formula, symmetry, case, method, remark, surface energy σ [J/m^2]
Zn16Si7CO40 (001), Cm, -, DFT (r2SCAN), -, 0.8
Zn3Sb2 (31-3), C2/m, -, r2SCAN+rVV10, -, 0.5
Cu3Cd2O5, Cmmm, (001) surface, DFT (r2SCAN), may be polar, 1.1
RbInMo6Se6 (10-10), P-6, -, DFT (r2SCAN), -, 0.1